A substitutional Sb impurity at the Te site (Sb(Te)) (site 1 of 2) in tin ditelluride (space group P63mc) (substituted fraction x = 1/16) was studied in r2SCAN+rVV10, where its lattice constant a equals 4.162 Å, its cell parameter along the c axis equals 13.10 Å, its average of the 3 shortest interatomic distances from the doping site equals 2.853 Å and its relative variation of the volume per atom equals 3.014 %.

Within r2SCAN, intermetallic Pt11In5 (space group P2/m) is found to have a lattice constant a of 5.694 Å, a b of 4.076 Å and a cell parameter along the c axis of 11.40 Å.

Ru substituting for Fe in Fe3Al2Ge (space group P63/mmc) (1 in 18) was studied in r2SCAN, where its lattice constant a equals 4.888 Å, its cell parameter along the c axis equals 7.563 Å, its average of the 12 shortest interatomic distances from the doping site equals 2.639 Å and its relative variation of the volume per atom equals 0.889 %.

A (101) film of SrNi4Sn2 (about 8 Å thick) was studied in PBEsol, where its lattice constant a equals 7.772 Å, its b equals 10.94 Å, its average nearest-neighbor distance equals 2.508 Å and its geometric thickness (center to center of the outermost atoms) equals 7.261 Å.

Within r2SCAN, a substitutional Cr impurity at the Ag site (Cr(Ag)) in tetragonal silver indium disulfide (substituted fraction x = 1/8) is found to have a lattice constant a of 5.884 Å, a cell parameter along the c axis of 11.33 Å, an average of the 4 shortest interatomic distances from the doping site of 2.471 Å and a relative variation of the volume per atom of -0.393 %.

Within r2SCAN, intermetallic TaRh (space group Pmma) is found to have a lattice constant a of 13.69 Å, a b of 2.854 Å, a cell parameter along the c axis of 4.801 Å, a mass per unit volume of 15.07 g/cm3, an average nearest-neighbor distance of 2.745 Å and a shortest nearest-neighbor distance of 2.731 Å.

Within HSE06, a substitutional Mn impurity at the Ga site (Mn(Ga)) in gallium mononitride (space group P42/mnm) (substituted fraction x = 1/16) is found to have a lattice constant a of 5.471 Å, a cell parameter along the c axis of 3.191 Å, an average of the 4 shortest interatomic distances from the doping site of 1.974 Å and a relative variation of the volume per atom of 0.358 %.

AuCu2Zn (space group I4/mmm) was studied in r2SCAN, where its lattice constant a equals 3.787 Å, its cell parameter along the c axis equals 7.559 Å, its mass per unit volume equals 11.93 g/cm3, its average nearest-neighbor distance equals 2.675 Å and its shortest nearest-neighbor distance equals 2.675 Å.

A substitutional K impurity at the Na site (K(Na)) (site 3 of 3) in sodium neptunium oxide (Na5NpO6) (space group C2/m) (substituted fraction x = 1/15) was studied in PBEsol, where its lattice constant a equals 5.924 Å, its b equals 10.10 Å, its cell parameter along the c axis equals 5.760 Å, its average of the 6 shortest interatomic distances from the doping site equals 2.541 Å and its relative variation of the volume per atom equals 3.424 %.

SrPdAl3 (space group I4mm) was studied in r2SCAN, where its lattice constant a equals 4.354 Å, its cell parameter along the c axis equals 11.02 Å, its mass per unit volume equals 4.371 g/cm3, its average nearest-neighbor distance equals 2.691 Å and its shortest nearest-neighbor distance equals 2.541 Å.

Within HSE06, CaCsSbBr6 (space group P312) is found to have a lattice constant a of 7.453 Å and a cell parameter along the c axis of 8.096 Å.

Within r2SCAN, intermetallic Ti3Pt5 (space group P4/mmm) is found to have a lattice constant a of 3.317 Å and a cell parameter along the c axis of 11.36 Å.

Ba2ScBiO6 (space group R-3) was studied in PBEsol, where its lattice constant a equals 5.904 Å and its cell parameter along the c axis equals 14.43 Å.

Within r2SCAN+rVV10, FeGeOSe (space group Pca21) (remark: not the ground state) is found to have a lattice constant a of 5.714 Å, a b of 8.915 Å, a cell parameter along the c axis of 5.735 Å, a mass per unit volume of 5.080 g/cm3, an average nearest-neighbor distance of 2.095 Å and an average interlayer spacing of 8.915 Å.

Within r2SCAN, intermetallic Pt12PdIn3 (space group P4/mmm) is found to have a lattice constant a of 4.005 Å and a cell parameter along the c axis of 15.89 Å.

Within PBEsol, intermetallic Y2Ir3Rh (space group R-3m) is found to have a lattice constant a of 5.290 Å, a cell parameter along the c axis of 12.95 Å, a mass per unit volume of 13.61 g/cm3, an average nearest-neighbor distance of 2.795 Å and an average nearest-neighbor distance around Ir (CN = 6) of 2.645 Å.

Within r2SCAN, a substitutional Ir impurity at the Co site (Ir(Co)) in intermetallic Nb3Co (space group Pm-3n) (substituted fraction x = 1/8) is found to have a lattice constant a of 5.071 Å, an average of the 12 shortest interatomic distances from the doping site of 2.858 Å and a relative variation of the volume per atom of 0.764 %.

AuSe6Br2 (space group P-1) was studied in r2SCAN+D3(BJ), where its lattice constant a equals 4.313 Å, its b equals 7.754 Å and its cell parameter along the c axis equals 8.025 Å.

ordered Zr0.5Ti0.5Se2 (space group P2/m) was studied in r2SCAN+rVV10, where its lattice constant a equals 6.113 Å, its b equals 3.673 Å and its cell parameter along the c axis equals 6.369 Å.

intermetallic BaPd3Ga4 (space group P4/mmm) was studied in r2SCAN, where its lattice constant a equals 4.396 Å and its cell parameter along the c axis equals 8.275 Å.

A substitutional P impurity at the Si site (P(Si)) (site 5 of 8) in GeSi8C (space group Imm2) (substituted fraction x = 1/40) was studied in r2SCAN, where its lattice constant a equals 3.708 Å, its b equals 3.697 Å, its cell parameter along the c axis equals 26.31 Å, its average of the 4 shortest interatomic distances from the doping site equals 2.299 Å and its relative variation of the volume per atom equals -0.477 %.

Within r2SCAN, Sb substituting for Cr in WMo2Cr (space group F-43m) (1 in 8) is found to have a lattice constant a of 6.216 Å, an average of the 8 shortest interatomic distances from the doping site of 2.780 Å and a relative variation of the volume per atom of 1.688 %.

Within r2SCAN, In7P3As4 (space group R3m) is found to have a lattice constant a of 4.258 Å and a cell parameter along the c axis of 73.00 Å.

Within r2SCAN, intermetallic Y2PdGa (space group Fm-3m) is found to have a lattice constant a of 7.089 Å.